DFT results

## monoclinic Pd4Pt2Au (C2/m, no. 12)
DFT (r2SCAN) results
resistivity–mean free path product along the worst axis: 10.4 ×10⁻¹⁶ Ω m²
spin polarisation of the current: 12 %

## hexagonal ZrTaNi6 (P-6m2, no. 187)
DFT (r2SCAN) results
resistivity–mean free path product along the worst axis: 34.5 ×10⁻¹⁶ Ω m²

## rhombohedral Ti2RhN (R-3m, no. 166)
DFT (r2SCAN) results
resistivity–mean free path product along the worst axis: 17.6 ×10⁻¹⁶ Ω m²

## tetragonal Ca2Pd3PtGa4 (P-4m2, no. 115)
DFT (r2SCAN) results
resistivity–mean free path product along the worst axis: 22.1 ×10⁻¹⁶ Ω m²

## monoclinic Y4CTe (C2/c, no. 15)
DFT (r2SCAN) results
resistivity–mean free path product along the worst axis: 65.2 ×10⁻¹⁶ Ω m²
spin polarisation of the current: 7 %

## rhombohedral BaLa2P (R3m, no. 160)
r²SCAN+rVV10 results
resistivity–mean free path product along the worst axis: 464 ×10⁻¹⁶ Ω m²

## monoclinic Y2CuSi2 (C2/m, no. 12)
DFT (r2SCAN) results
resistivity–mean free path product along the worst axis: 46.1 ×10⁻¹⁶ Ω m²
spin polarisation of the current: 25 %

## monoclinic La6GeP2Te3 (C2/m, no. 12)
r²SCAN+rVV10 results
resistivity–mean free path product along the worst axis: 36.4 ×10⁻¹⁶ Ω m²